DFT-r2SCAN predicts that ScRu₂Si₂ in Pbcm has a max. atomic moment of 0.66 Bohr magnetons, a saturation magnetic polarisation J_s of 0.00 T, a Fermi-level spin polarization magnitude of 0.0 % and an energy gain of the FM state over the most stable alternative spin configuration of -10 meV per magnetic atom. DFT-r2SCAN predicts that KRu₂B₂ in I4/mmm (remark: the magnetic order is undecided) has a max. atomic moment of 0.25 Bohr magnetons, a saturation magnetic polarisation J_s of 0.07 T, a Fermi-level spin polarization magnitude of 6 % and an energy gain of the FM state over the most stable alternative spin configuration of -0.1 meV per magnetic atom. r²SCAN+rVV10 gives LiCrTeSe in R3m a max. atomic moment of 3.05 Bohr magnetons, a saturation magnetic polarisation J_s of 0.00 T and an energy gain of the FM state over the most stable alternative spin configuration of -2 meV per magnetic atom. r²SCAN+rVV10 predicts that CrSeI in F-43m has a max. atomic moment of 2.98 Bohr magnetons, a saturation magnetic polarisation J_s of 0.43 T and an energy gain of the FM state over the most stable alternative spin configuration of 2.9 meV per magnetic atom.